DFT results

According to r2SCAN, C3A (Ca₃Al₂O₆) [No. 139] (pressurized to 6 GPa) has a cell parameter a of 3.613 Å, a unit-cell edge length c of 18.62 Å, a crystallographic density Dx of 3.691 g/cm3, a mean nearest-neighbour (NN) spacing of 1.937 Å and a mean Al-site bond distance (CN = 5) of 1.828 Å. Experiment gives Ca3Al2O6 (Pa-3) at ambient pressure a density of 3.04 g/cm³ (293 K).
According to HSE06+D3, 2H-stannic sulfide [No. 164] has a cell parameter a of 3.648 Å, a unit-cell edge length c of 6.074 Å, a crystallographic density Dx of 4.336 g/cm3, a mean nearest-neighbour (NN) spacing of 2.557 Å, a shortest bond length from Sn to its first coordination sphere of 2.557 Å and a d_max from Sn to its first coordination shell of 2.557 Å. Experimentally, SnS2 (P-3m1) has a = 3.65, c = 5.88 Å (hexagonal) and a density of 4.46 g/cm³ (berndtite (beta)).